First-principles data

When a neutral Fr vacancy in Fr4TiSe4 (I-42m) (36-atom cell, from the pure elements) is calculated with PBEsol, the formation energy is 2.89 eV.